We ran PBEsol on HSE06 geometries on Be on the Si site in β-carborundum (3C polytype, charge 0, spin 1, about C2v symmetry, nucleus: Si with 4 C at 1.87 to 1.90 Å, 1.87 Å from the atom with the most spin, mean of 4 alike) and found that its net spin on the atom (in its Voronoi cell) is 0.007 electrons.
We ran HSE06 on a complex of Ba on the Hf site and W on the Hf site in monoclinic hafnium(IV) oxide (charge -2, spin 1, about C1 symmetry, nucleus: Hf with 7 O at 2.06 to 2.27 Å, 3.41 Å from the atom with the most spin) and found that its net spin on the atom (in its Voronoi cell) is 0.003 electrons and its net d spin on the atom (in its PAW sphere) is 0.003 electrons.